Calculated properties

Compound, Symmetry, System, Functional, Remark, Result
ordered inverse spinel Zn2SnO4, No. 91, interstitial Co atom, DD-RSH-CAM, a lower state may be missing; the guest may have taken a host atom's site; this method missed its lab check on levels, "ZPL of the conduction-band-to-defect transition (initial charge state +3) 2.61 eV; dFC (electron capture, initial charge state +3) 1.13 eV; ⟨ħω⟩ (e⁻ capture, initial q = +3) 70 meV; S (Huang–Rhys, lower bound) for e⁻ capture at q = +3 16.2; classical barrier for electron capture by multiphonon emission at a center of charge +3 0.49 eV; emission maximum assuming radiative electron capture by a center of charge +3 1.49 eV"
HfZrO4, No. 4, "Ca-for-Hf substitution, an ordered alloy", r2SCAN with HSE06 band edges + a polaron self-interaction correction, a charge may not be stable, "ZPL of the conduction-band-to-defect transition (initial charge state -1) 4.63 eV; dFC (electron capture, initial charge state -1) 1.11 eV; ⟨ħω⟩ (e⁻ capture, initial q = -1) 54 meV; S (Huang–Rhys, lower bound) for e⁻ capture at q = -1 20.7; classical barrier for electron capture by multiphonon emission at a center of charge -1 2.77 eV; full width at half maximum of the emission band at 300 K for electron capture at charge -1 0.65 eV"
Al8SbAs7, No. 216, "Co-for-Al substitution, an ordered alloy, on the 16e site with 3 As + 1 Sb neighbours at a mean 2.49 Å", HSE, this method missed its lab check on levels, "ZPL of the conduction-band-to-defect transition (initial charge state 0) 1.17 eV; dFC (electron capture, initial charge state 0) 0.14 eV; ⟨ħω⟩ (e⁻ capture, initial q = 0) 37 meV; S (Huang–Rhys, lower bound) for e⁻ capture at q = 0 3.7; classical barrier for electron capture by multiphonon emission at a center of charge 0 1.96 eV; emission maximum assuming radiative electron capture by a center of charge 0 1.03 eV"
rhombohedral LaAlO3, No. 167, Be-for-La substitution, DD-RSH-CAM, a charge may not be stable; this method missed its lab check on levels, "ZPL of the conduction-band-to-defect transition (initial charge state 0) 4.97 eV; dFC (electron capture, initial charge state 0) 1.38 eV; ⟨ħω⟩ (e⁻ capture, initial q = 0) 65 meV; S (Huang–Rhys, lower bound) for e⁻ capture at q = 0 21.3; classical barrier for electron capture by multiphonon emission at a center of charge 0 2.34 eV; emission maximum assuming radiative electron capture by a center of charge 0 3.59 eV"